DFT results

[r²SCAN] tetragonal PdPb2 in I4/mcm: density of states within about 0.2 eV of the Fermi level = 0.466 states/eV per atom
[GGA-PBEsol] tetragonal EuCo2As2 in I4/mmm (remark: doubtful): density of states within about 0.2 eV of the Fermi level = 0.975 states/eV per atom, spin polarisation near the Fermi level = 49.44 %